DFT results

Calculations on cubic Ca3Zn3Sb4 (I-43d) (temperature: 300, bands: hse06, carriers: electrons, doping: 19) with strained cells' levels (r2SCAN, without spin-orbit coupling) yield an electron deformation potential of 1.1 eV.